{"compound": "Sc3Pd2Ga4", "space_group": "P-6", "method": "HISS+SOC", "DOS within ~0.2 eV of E_F [states/eV per atom]": 0.226}